rearranged form of bare monoclinic HfO2(001), then modified (O replaced by S: 2.8 per nm²), recoil ejection of S from the surface, kick along the outward normal to the S atom, which has 2 S-Hf bonds to the surface and is outermost, 1.06 nm² cell at 0 K, one trajectory after a recoil of 8.662 eV
functional: r²SCAN molecular dynamics
restoring force on S at 7.59 fs: 3.14 eV/Å
restoring force on S at 15.97 fs: 4.14 eV/Å
restoring force on S at 24.22 fs: 3.85 eV/Å
restoring force on S at 36.74 fs: 2.41 eV/Å
restoring force on S at 53.17 fs: 1.04 eV/Å
restoring force on S at 71.17 fs: 0.70 eV/Å

bare tetragonal SrTiO3(001), SrO-ended, ordered monolayer of the phosphonic acid C12H27O3P (R-PO(OH)2 → RPO3H* + H*, R = dodecyl, H* on a surface anion), grafting density 4.95 molecules/nm², 3 per simulation cell
functional: rev-vdW-DF2
remark: this kind of calculation missed its lab check; such tilts were far too large
average inclination of the tails to the substrate normal: 29 deg

clean AlN(0001) surface with aluminum adatoms in a (2×2) arrangement, reaction HCl(g) → Cl* + H* (dissociative adsorption; Cl goes to the Al rest atom and H to the Al adatom) at an adatom and the nearest rest atom (bare Al and bare Al), surface supercell of 1.00 nm²
functional: RPBE//r²SCAN+rVV10
remark: not checked against measurements
energy of reaction, from isolated reactants to product: -2.26 eV

single interstitial W atom in a-TiO2, q = +6, midgap Fermi level, mean over the most stable site in each supercell
functional: HSE06 on r²SCAN geometries
remark: not checked against measurements; a learned potential made the glass
incorporation energy relative to an isolated W atom: -14.00 eV

Sc-substituted Pbca HfO2 (antipolar orthorhombic), Sc/(all cations) = 12.5%, compensating O vacancy site fraction = 3.12%, -2% biaxial strain relative to the polar phase's (111) plane, lowest-energy orientation for this phase, one Hf28Sc4O62 SQS cell
functional: r²SCAN+rVV10
mean net Bader charge of Sc: 2.12 e
mean net Bader charge of Hf: 2.72 e
mean net Bader charge of O: -1.36 e

amorphous ternary oxide containing gallium and zinc in a mole ratio of 5 to 1, O atom (neighbours Ga at 1.80 Å (which has 4 O), Ga at 1.81 Å (4 O); 3.35 Å from the defect) at an O vacancy (charge 0; the missing O was bonded to 3 Ga; nearest metals Ga at 1.5 Å, Ga at 1.7 Å, Ga at 2.4 Å, Ga at 3.1 Å and Ga at 3.4 Å), spectrum broadened by 1 eV, photon energies calibrated using the experimental ZnO peak
functional: r²SCAN with half a core hole
remark: not checked against measurements; a learned potential made the glass
cross section at the 1st of 2 maxima in the O K-edge NEXAFS spectrum: 1.07 Mb
σ_peak (O K-edge, 2nd of 2 peaks): 1.12 Mb

H-covered Ru(0001) (θ = 1 ML, fcc sites), Si atom (bonded to 4 H, and to 3 Ru of the surface) of intact adsorbed SiH3, at a coverage of 0.99/nm²
functional: RPBE ΔSCF on r²SCAN+rVV10 geometries
remark: its lab check passed, but had no case like this; a bond of the surface opens
Si 2p3/2 BE (vs. EF, one-point calibration to experiment): 99.99 eV

Al2O3 on (0001)-oriented GaN, O atom (bonded to 4 Ga at 1.97 to 2.19 Å; 0.1 Å from the defect's centre; 1.5 Å into the GaN from the interface at the Ga face (0001) of GaN) at an N vacancy (charge +1; 1.5 Å into the GaN from the interface at the Ga face (0001) of GaN) in a stack
functional: HSE06 ΔSCF
remark: atoms' shifts narrowly missed their lab check; one small model of the interface; the glass has partly ordered; includes a wider rearrangement of the stack; atoms move off their sites
O 1s core-level shift relative to the same atom in the defect-free structure: 0.40 eV

reaction Hf(CH3)2Cp2(g) + SiH3N(CH3)2(g) → HfSi(s) + 2 CpH(g) + HN(CH3)2(g) + 1/2 C2H4(g) + CH4(g)
functional: optB88-vdW//rev-vdW-DF2
remark: this method missed its lab check, putting depositions too far uphill
ΔEel for the reaction: 0.99 eV
Gibbs reaction energy at 200 °C, all gases at 1 bar each: -0.51 eV
Gibbs reaction energy at 300 °C, all gases at 1 bar each: -0.85 eV
Gibbs reaction energy at 400 °C, all gases at 1 bar each: -1.17 eV

SiI2OCH(CH2N(CH3)2)(CH3) adsorbed on Ni/Si-terminated NiSi(010) (axes b < a < c)
functional: rev-vdW-DF2
remark: the surface itself rearranges
minimum adsorbate–surface N–Si distance: 2.11 Å
d_min(Si_ads-Si_surf): 2.33 Å
minimum adsorbate–surface I–Ni distance: 2.83 Å
largest C-C bond length inside the adsorbate: 1.53 Å
max. C-N bond length (adsorbate): 1.51 Å
carbon–oxygen bond length in the adsorbate: 1.44 Å

amorphous Ga-Zn oxide (Ga:Zn = 2:1), Ga atom (neighbours O at 1.87, 1.90, 1.90, 1.94 and 2.03 Å; nearest metal Ga at 2.88 Å), defect-free, quenched sample 8
functional: r²SCAN
remark: not checked against measurements; a learned potential made the glass
initial-state chemical shift of the Ga 1s binding energy from its mean in the defect-free film: -0.28 eV

a-GeS2, one Kr atom, lowest-energy site in one cell, centered 3.7 Å from the nearest atom of the pristine glass, shortest contact Kr–S 3.71 Å
functional: r²SCAN+rVV10
remark: not checked against measurements; a learned potential made the glass
binding energy of the dissolved species in the host (free gas as zero, negative if bound): -0.33 eV
change in zero-point energy on dissolution: 0.00 eV

(111) surface of TiN with a full NH overlayer where the next nitrogen layer would lie, C atom (in C4H13N2Si; bonded to 3 H and N; one of 4 alike) of the adsorbed product of the step N-H* + SiH(NMe2)3 → N-SiH(NMe2)2* + HNMe2, at a coverage of 1.08/nm²
functional: RPBE ΔSCF on r²SCAN+rVV10 geometries
remark: not checked against measurements; an idealized termination; the product may have lower forms; the hole is probably overscreened in this small cell
ΔBE(C 1s) vs. C bonded to 3 H and N in SiH(NMe2)3(g) (adsorbate-free surface work function added): -1.85 eV

amorphous In-Ga-Zn-O (In:Ga:Zn = 3:2:1), O atom (bonded to 3 In and 1 Zn; 3.31 Å from the defect) at interstitial H (charge -1; as H on metal; nearest metals In at 1.9 Å, In at 2.2 Å, In at 2.7 Å, In at 2.8 Å and Ga at 2.9 Å)
functional: r²SCAN
remark: such values missed their lab check; a learned potential made the glass; usually not the lowest form at this charge
¹⁷O NMR quadrupolar coupling parameter C_Q: -1.89 MHz
EFG asymmetry parameter η: 0.84

protonolysis reaction SiHCl(NH2)2(g) + NH3(g) → SiH(NH2)3(g) + HCl(g)
functional: PW6B95-D3(BJ)//ωB97X-D3(BJ)
remark: the same calculation in ωB97M-V missed its lab check on activation energies
enthalpy change at 298 K from the separated reactants to the singlet activated complex of step 2 of 2: 11.4 kJ mol⁻¹

am-Ta2O5 with a surface OH concentration of 4.7 per nm², Ta atom (in C6H19N3OTa; bonded to 3 N and O, and to 2 O of the surface) of the adsorbed product of the step O-Ta(NMe2)4* + H2O → O-Ta(NMe2)3(OH)* + HNMe2 (earlier: Ta(NMe2)5 binds at O-H and loses NMe2 as HNMe2), at a coverage of 0.79/nm²
functional: r²SCAN on r²SCAN+rVV10 geometries
remark: one small patch, and a learned potential made the glass; the surface is metastable, as it has a lower form; the product may have lower forms
ground-state Bader charge of Ta: 2.69 e
Ta Bader charge (core-hole state, incl. hole charge): 2.44 e
extra electrons in the adsorbate's Bader volumes with the core hole relative to the ground state (overestimate of charge transfer): 0.24

amorphous ternary oxide containing gallium and zinc in a mole ratio of 1 to 2, O atom (neighbours Zn at 1.91 Å (which has 4 O), Zn at 1.93 Å (4 O), Zn at 2.02 Å (4 O), Zn at 2.03 Å (4 O)), pristine structure from quench run 7
functional: HSE06 ΔSCF on r²SCAN geometries
remark: not checked against measurements; a learned potential made the glass
O 1s binding energy relative to the average for oxygen in the defect-free film: -0.47 eV

gaseous YCp, name: (cyclopentadienyl)yttrium
functional: binary-encounter-Bethe (BEB) theory on G0W0 levels//ωB97X-D3(BJ)
remark: not checked against measurements; a ground state's spin is unsure
k_ion (Maxwellian electrons, kBT = 2 eV): 5.4e-15 m³/s
k_ion (Maxwellian electrons, kBT = 3 eV): 1.9e-14 m³/s
k_ion (Maxwellian electrons, kBT = 5 eV): 6.3e-14 m³/s
k_ion (Maxwellian electrons, kBT = 10 eV): 2e-13 m³/s

the gas-phase dissociation Cu(acac)(thf)⁻ (in loosely held pieces) → Cu(thf) + acac⁻, acac: acetylacetonato, thf: tetrahydrofuran
functional: ωB97M-V//ωB97X-D3(BJ)
remark: not checked against measurements; the ion is at best metastable; a dipole-bound anion wouldn't show in this basis
energy change on dissociation at 0 K: 1.07 eV

diffusion of the interstitial H along the Σ5 (210)[001] symmetric tilt grain boundary in diamond-cubic Si, charge 0
functional: GGA-PBEsol
remark: not checked against measurements; a filled level lies in the conduction band, so the defect's own charge may not be the cell's
Em along [001]: 0.27 eV
Em along [1-20]: 0.42 eV
excess migration barrier over bulk for the easiest direction: 0.04 eV
migration barrier in the easiest direction minus the bulk's, plus the segregation energy: -0.25 eV

Ga at the Σ5 symmetric tilt grain boundary with [001] tilt axis and (310) GB plane in bcc Mo, one impurity atom per 0.78 nm²
functional: r²SCAN
remark: not checked against measurements
free surface segregation energy E_seg (bulk Mo substitutional reference, most stable site on either fracture surface, exothermic negative): -1.81 eV

amorphous ternary oxide containing indium and gallium in a mole ratio of 1 to 5, O atom (bonded to 3 Ga; 2.04 Å from the defect) at an O vacancy with two H 4.0 and 5.8 Å away (charge +2; as one H on metal and a hydroxyl; the missing O was bonded to 3 Ga; the metals nearest to the vacant site are Ga at 2.1 Å, Ga at 2.2 Å, Ga at 2.6 Å, Ga at 2.8 Å and Ga at 3.0 Å)
functional: r²SCAN
remark: such values missed their lab check; a learned potential made the glass; includes a lasting rearrangement of the glass
¹⁷O NMR quadrupolar coupling parameter C_Q: 4.88 MHz
EFG asymmetry parameter η: 0.08

HfF4(100) plus one HfF4 unit, reaction Hf(OCH3)2* + F* + CH3OH(g) → Hf(OCH3)3* + HF(g) at the added Hf atom (originally bonded to 6 F), cell area 1.52 nm²
functional: ωB97M-V//r²SCAN+rVV10
remark: not checked against measurements
ΔE_rxn for the ligand-uptake step: 0.23 eV

Al(N(CH3)2)2(acac) adsorbed on Al-terminated Ni2Al3(10-11), acac: acetylacetonate
functional: detailed balance with unit sticking on optB88-vdW//rev-vdW-DF2
remark: the same calculation in rev-vdW-DF2 missed its lab check on binding energies
log10 of the desorption rate constant in s⁻¹ at 200 °C: -17.4
log10 of the desorption rate constant in s⁻¹ at 300 °C: -10.6
log10 of the desorption rate constant in s⁻¹ at 400 °C: -5.8

amorphous SiO2 surface model (OH coverage = 4.1 nm⁻²), band of the bend of OH bonded to Si (mixed with the Si-O stretch of OH bonded to Si; motion of the slab's own bonds; the lower in wavenumber of 2 such; 5 modes per cell) at the reacting site before the step O-H* + HfCl4 → O-HfCl3* + HCl, simulation cell of 1.5 nm²
functional: GGA-PBEsol
remark: not checked against measurements; one small patch, and a learned potential made the glass; rough, from few k-points
IIR per cell (in-plane, x + y): 1400 km/mol

polar orthorhombic Hf0.5Zr0.5O2 (Pca2₁) with N on 3.12% of anion sites, charge-compensated by vacancies on 1.56% of O sites, (111)-oriented film at -2% epitaxial strain, biaxial, one Hf16Zr16O61N2 special quasirandom structure, uniform switching through the t-phase
functional: r²SCAN+rVV10
remark: not checked against measurements; the tetragonal structure is distorted
ferroelectric switching energy barrier: 46.8 meV per formula unit
E_reversed − E_initial (dopants fixed in place): 26.6 meV per formula unit
spontaneous polarization Ps (half the switched charge along c): 51.9 μC/cm2
spontaneous polarization along the film normal: 30.9 μC/cm2

anatase-phase TiO2 with 1 Ti replaced by Pb and 2 O replaced by F in a cell of 16 formula units, lowest-energy config. found, stress = 0, SG P-4m2, ideal anatase axes, a ≤ b
functional: PBEsol on r²SCAN+rVV10 geometries
remark: not checked against measurements
average Born effective charge of Ti along the a axis: 6.32 e
avg. Ti Born effective charge (BEC, bb component): 6.32 e
avg. Ti Born effective charge (BEC, cc component): 5.65 e
average Born effective charge of Pb along the a axis: 3.18 e
avg. Pb Born effective charge (BEC, bb component): 3.18 e
avg. Pb Born effective charge (BEC, cc component): 3.85 e

CaAu2 (Imma)
functional: HSE
remark: not checked against measurements
AFS (sum of spin-up and spin-down): 20.2 Å⁻²
average carrier speed at the Fermi level: 10.5 ×10⁵ m/s
Fermi-level DOS per atom: 0.276 states/(eV atom)

amorphous In-Ga-Zn oxide (In:Ga:Zn = 4:2:3), O atom (bonded to 1 In, 1 Ga and 1 Zn; 3.11 Å from the defect) at an O vacancy holding one H (charge -1; as H on metal; the missing O was bonded to 1 In, 1 Ga and 1 Zn; nearest metals Ga at 1.8 Å, Zn at 2.5 Å, In at 2.6 Å, Zn at 3.0 Å and In at 3.5 Å)
functional: HSE06 on r²SCAN geometries
remark: such values missed their lab check; a learned potential made the glass; it may ionize in a larger cell; metals trap two of the electrons, and in HSE06 such forms are almost never as stable as charge +1
¹⁷O NMR quadrupolar coupling parameter C_Q: 4.56 MHz

breaking of the In-O bond in a cluster model of In2O3, In(OH)2(H2O)-OIn(OH)2(H2O), on reaction with HCl in the aqueous phase, 3 additional explicit water molecules, 1 M preassociated etchant, incoming ligand binds to the metal first
functional: PBE0-D3(BJ)/SMD//B3LYP-D4
remark: this method missed its lab check; includes the metal's uptake of water; the metal may hold too few waters; forms with a further bridge, which can be much lower, were left out
ΔG(separated reactants → reactant complex) at 25 °C: -91.1 kJ mol⁻¹
Gibbs free energy of the intermediate (bond intact, new non-water ligand on the metal) relative to the separated reactants at 25 °C: -106.2 kJ mol⁻¹
Gibbs free energy of TS2 (In–O bond cleavage) relative to the separated reactants at 25 °C: -80.0 kJ mol⁻¹

single Cr atom adsorbed at the B step edge (triangular microfacet) of Ir(111)
functional: transition-state theory on RPBE with r²SCAN+rVV10's prefactor
remark: the same calculation in r2SCAN+rVV10 missed its lab check on barriers; the prefactor is assumed, and may be tenfold off
interlayer mass-transport rate per path, exchange mechanism, downward, at 25 °C: 0.64 s⁻¹
interlayer mass-transport rate per path, exchange mechanism, downward, at 100 °C: 220 s⁻¹
interlayer mass-transport rate per path, exchange mechanism, downward, at 250 °C: 160000 s⁻¹
interlayer mass-transport rate per path, exchange mechanism, downward, at 400 °C: 6.5e+06 s⁻¹

InSb (F-43m) with Ge on 3.12% of the Sb sites (4.5×10²⁰ cm⁻³), periodic array of neutral dopants, at the undoped r2SCAN+rVV10 lattice, no spin-orbit coupling
functional: LAK on r²SCAN geometries
remark: not checked against measurements
doped-to-undoped band velocity ratio at the Fermi surface, corrected for supercell band folding: 1
unfolded spectral weight at the Fermi level: 98 %
projection of the band onto Ge atoms at the Fermi surface: 2.8 %
contribution of the replaced host atom to the band at the Fermi surface before doping: 2.4 %